1. TaNbFe2B2 (Amm2), Ga substituting for B (site 1 of 2), 1 in 10: r2SCAN density of states within about 0.4 eV of the Fermi level 0.358 states/eV per atom, spin polarisation near the Fermi level -18.39 %, net spin moment of the cell 21.73 μB, largest spin moment on one atom 2.751 μB
2. tetragonal Rh5Y2As2 (P4/mmm): r2SCAN density of states within about 0.4 eV of the Fermi level 0.519 states/eV per atom
3. orthorhombic molybdenum diphosphide (Cmc21), As-for-P substitution (5-fold site), 6.25% As: LDA density of states within about 0.4 eV of the Fermi level 0.188 states/eV per atom
4. Au2Sn3 (R-3c): optB88-vdW density of states within about 0.4 eV of the Fermi level 0.447 states/eV per atom
5. Au3Sb2 (Ibam): PBEsol density of states within about 0.4 eV of the Fermi level 0.412 states/eV per atom
6. Pd5Ge (C2/m), Pt substituting for Pd (next to 2 Ge and 9 Pd), 1 in 30: r2SCAN density of states within about 0.4 eV of the Fermi level 0.662 states/eV per atom
7. monoclinic SnTi2ZrSe8 (C2/m): HSE06+D3(BJ) density of states within about 0.4 eV of the Fermi level 0.121 states/eV per atom
8. WAl5 (P6322), Rh substituting for W, 1 in 8: HSE06 density of states within about 0.4 eV of the Fermi level 0.177 states/eV per atom
9. hexagonal FeTaGe (P63mc), Nb-for-Ta substitution, 1 in 12: SOGGA density of states within about 0.4 eV of the Fermi level 0.738 states/eV per atom, spin polarisation near the Fermi level -39.54 %, net spin moment of the cell 11.09 μB, largest spin moment on one atom 0.952 μB
10. NiAu2Zn (P4/mmm), neutral Au-on-Zn antisite, 32-atom cell: r2SCAN+rVV10 density of states within about 0.4 eV of the Fermi level 0.450 states/eV per atom
11. trigonal W3NbS5Te3 (P3m1), Sb-for-Te substitution (site 1 of 3), 1 in 12: rVV10 (remark: doubtful: the cell isn't fully relaxed) density of states within about 0.4 eV of the Fermi level 0.425 states/eV per atom
12. trigonal Bi3Pt2Te (P-3), Pd-for-Pt substitution (next to 6 Bi), 1 in 12: vdW-DF3-opt1 (remark: doubtful) density of states within about 0.4 eV of the Fermi level 0.467 states/eV per atom
13. tetragonal Sc4PS4 (I4/m), neutral vacancy on the Sc sublattice, 36-atom cell: r2SCAN density of states within about 0.4 eV of the Fermi level 0.164 states/eV per atom
14. tetragonal ordered PdNiGe0.5Si0.5 (P4mm), neutral Ge-on-Pd antisite (next to 4 Ge, 4 Ni, 4 Pd and 1 Si), 24-atom cell: r2SCAN+rVV10 density of states within about 0.4 eV of the Fermi level 0.337 states/eV per atom
15. Ti3Rh4In (C2/m): HSE06 density of states within about 0.4 eV of the Fermi level 0.465 states/eV per atom
16. tetragonal ZnPdLa2As2O2 (P-4m2), neutral Pd-on-As antisite, 32-atom cell: PBEsol density of states within about 0.4 eV of the Fermi level 0.376 states/eV per atom
17. beta-molybdenum diboride, Ga-for-Mo substitution, 1 in 8: PBEsol density of states within about 0.4 eV of the Fermi level 0.235 states/eV per atom
18. orthorhombic scandium digermanide (Cmcm), As-for-Ge substitution (next to 2 Ge and 6 Sc), 1 in 36: AM05 (remark: doubtful) density of states within about 0.4 eV of the Fermi level 0.385 states/eV per atom
19. trigonal Sn3TaS7Se (P3m1), Sb-for-Ta substitution, 1 in 4: rev-vdW-DF2 density of states within about 0.4 eV of the Fermi level 0.157 states/eV per atom
20. SrPt4ZnSb (P-1), neutral Pt vacancy (4-fold site), 42-atom cell: HSE06 density of states within about 0.4 eV of the Fermi level 0.216 states/eV per atom
21. La2Ir4AlSn3 (P-4m2): vdW-DF-C09 density of states within about 0.4 eV of the Fermi level 0.624 states/eV per atom
22. delta-molybdenum mononitride (P63mc), Ag-for-Mo substitution (site 1 of 2), 1 in 16: OFR2 density of states within about 0.4 eV of the Fermi level 0.426 states/eV per atom
23. Nb4GaC2 (R-3m): PBEsol density of states within about 0.4 eV of the Fermi level 0.448 states/eV per atom
24. rhombohedral Al3IrMg2 (R-3m), Mn-for-Ir substitution, 1 in 8: HISS density of states within about 0.4 eV of the Fermi level 0.275 states/eV per atom, spin polarisation near the Fermi level 2.41 %, net spin moment of the cell 3.716 μB, largest spin moment on one atom 4.006 μB
25. 1T-platinum ditelluride, Bi-for-Pt substitution, 1 in 9: r2SCAN-L (remark: doubtful) density of states within about 0.4 eV of the Fermi level 0.397 states/eV per atom
26. Sr3ScIn12 (P4/mmm), neutral In vacancy (site 5 of 5), 32-atom cell: r2SCAN+D3(BJ)-ATM density of states within about 0.4 eV of the Fermi level 0.488 states/eV per atom
27. rhombohedral Cu5Rh3 (R-3m), neutral vacancy on the Cu sublattice (site 3 of 3), 32-atom cell: optPBE-vdW density of states within about 0.4 eV of the Fermi level 0.950 states/eV per atom
28. monoclinic Sn4CuAuPd (P2/m): r2SCAN density of states within about 0.4 eV of the Fermi level 0.362 states/eV per atom, energy of mixing from Pd2CuSn4 and Au2CuSn4 in the R-3m structure -2.433 meV/atom
29. orthorhombic IrTaSi (Pnma), neutral Ir-on-Si antisite, 24-atom cell: r2SCAN density of states within about 0.4 eV of the Fermi level 0.361 states/eV per atom
30. tetragonal ordered Ta0.6Nb0.4 (I4/mmm): HSE06 density of states within about 0.4 eV of the Fermi level 1.133 states/eV per atom
31. orthorhombic PtRh2Zr5 (Fmmm), Au-for-Rh substitution, 1 in 8: r2SCAN+rVV10 density of states within about 0.4 eV of the Fermi level 1.018 states/eV per atom
32. tetragonal NiYB4 (I4/mmm), C-for-B substitution (3-fold site), 1 in 16: MVS density of states within about 0.4 eV of the Fermi level 0.267 states/eV per atom